According to r2SCAN + transition-state theory with a kT/h prefactor, an O vacancy near the interface of SiO2 on Si0.75Ge0.25(001) strained to Si (2.0 Å into the amorphous SiO2 from interface 1, total charge 0, reaction: Si-Si + HF → Si-F + H-Si) (remark: one path at one site in one model; may include a change elsewhere in the stack; not checked against measurements) has a log10 of the zero-point-energy-corrected forward reaction frequency in Hz (s⁻¹) at 125 °C of 1.6, a log10 of the zero-point-energy-corrected forward reaction frequency in Hz (s⁻¹) at 400 °C of 6.5, a log10 of the ZPE-corrected reverse rate constant in s⁻¹ at 125 °C of -18.0 and a log10 of the ZPE-corrected reverse rate constant in s⁻¹ at 400 °C of -5.2.
According to r2SCAN + transition-state theory with a kT/h prefactor, Si dangling-bond defect of the Si_2O≡Si type near the interface of HfO2 on Si(001) (0.6 Å into the Si from interface 2, the lower (001) face of Si against HfO2, total charge 0, reaction: Si-H → bare Si + H on a nearby anion) (remark: one path at one site in one model; an end point may not be fully relaxed; the same calculation in HSE06 missed its lab check) has a log10 of the zero-point-energy-corrected forward reaction frequency in Hz (s⁻¹) at 125 °C of -6.0 and a log10 of the zero-point-energy-corrected forward reaction frequency in Hz (s⁻¹) at 400 °C of 2.0.
According to HSE06 + transition-state theory with a kT/h prefactor, Si dangling-bond defect of the Si_2O≡Si type near the interface of HfSiO4 on Si(001) (0.7 Å into the Si from interface 1, the upper (001) face of Si against HfSiO4, total charge 0, reaction: Si-H + HF → Si-F + H2) (remark: one path at one site in one model; not checked against measurements) has a log10 of the zero-point-energy-corrected forward reaction frequency in Hz (s⁻¹) at 125 °C of 6.5, a log10 of the zero-point-energy-corrected forward reaction frequency in Hz (s⁻¹) at 400 °C of 9.4, a log10 of the ZPE-corrected reverse rate constant in s⁻¹ at 125 °C of -7.3 and a log10 of the ZPE-corrected reverse rate constant in s⁻¹ at 400 °C of 1.2.
At the r2SCAN+rVV10 + transition-state theory with a kT/h prefactor level, a near-interface Ge dangling bond with two Si and one Ge back-bonds at SiO2 on strain-relaxed Si0.5Ge0.5(001) (1.4 Å into the Si0.5Ge0.5 from interface 1, total charge 0, reaction: Ge-Cl + H2O → Ge-OH + HCl) (remark: one path at one site in one model; an end point may not be fully relaxed; more than one step, with one saddle converged; not checked against measurements) shows a log10 of the zero-point-energy-corrected forward reaction frequency in Hz (s⁻¹) at 125 °C of 3.7 and a log10 of the zero-point-energy-corrected forward reaction frequency in Hz (s⁻¹) at 400 °C of 7.7.
According to r2SCAN + transition-state theory with a kT/h prefactor, an N dangling bond (backed by three Ga) near the interface of Al2O3 on GaN(0001) (1.0 Å into the GaN from interface 2, the N face, (000-1), of GaN against Al2O3, total charge 0, reaction: N-H → bare N + H on a nearby anion) (remark: one path at one site in one model; not checked against measurements) has a log10 of the zero-point-energy-corrected forward reaction frequency in Hz (s⁻¹) at 125 °C of -5.4 and a log10 of the zero-point-energy-corrected forward reaction frequency in Hz (s⁻¹) at 400 °C of 2.3.
At the RPBE + transition-state theory with a kT/h prefactor level, a near-interface O vacancy in polar-face SiO2/4H-SiC interface model 3 (0.6 Å into the amorphous SiO2 from interface 1, the Si face, (0001), of 4H-SiC against SiO2, total charge 0, reaction: Si-Si + H2 → Si-H + H-Si) (remark: one path at one site in one model; not checked against measurements) shows a log10 of the zero-point-energy-corrected forward reaction frequency in Hz (s⁻¹) at 125 °C of -22.7, a log10 of the zero-point-energy-corrected forward reaction frequency in Hz (s⁻¹) at 400 °C of -7.9, a log10 of the ZPE-corrected reverse rate constant in s⁻¹ at 125 °C of -0.3 and a log10 of the ZPE-corrected reverse rate constant in s⁻¹ at 400 °C of 5.3.
According to RPBE + transition-state theory with a kT/h prefactor, a threefold-coordinated Si atom bonded to two Ge and one Si close to the interface between a HfO2/SiO2 bilayer and Si0.75Ge0.25(001) epitaxially strained to Si (0.6 Å into the Si0.75Ge0.25 from interface 4, the lower (001) face of Si0.75Ge0.25 against SiO2, total charge 0, reaction: Si-H + H2O → Si-OH + H2) (remark: one path at one site in one model; not checked against measurements) has a log10 of the zero-point-energy-corrected forward reaction frequency in Hz (s⁻¹) at 125 °C of -4.4, a log10 of the zero-point-energy-corrected forward reaction frequency in Hz (s⁻¹) at 400 °C of 2.9, a log10 of the ZPE-corrected reverse rate constant in s⁻¹ at 125 °C of -6.6 and a log10 of the ZPE-corrected reverse rate constant in s⁻¹ at 400 °C of 1.6.
At the RPBE + transition-state theory with a kT/h prefactor level, a dangling bond of N3≡Si• type near the Si3N4 interface with both polar faces of Al0.25Ga0.75N (1.0 Å into the amorphous Si3N4 from interface 2, the N face, (000-1), of Al0.25Ga0.75N against Si3N4, total charge 0, reaction: Si-H + HCl → Si-Cl + H2) (remark: one path at one site in one model; not checked against measurements) shows a log10 of the zero-point-energy-corrected forward reaction frequency in Hz (s⁻¹) at 125 °C of 7.6, a log10 of the zero-point-energy-corrected forward reaction frequency in Hz (s⁻¹) at 400 °C of 10.0, a log10 of the ZPE-corrected reverse rate constant in s⁻¹ at 125 °C of 5.3 and a log10 of the ZPE-corrected reverse rate constant in s⁻¹ at 400 °C of 8.7.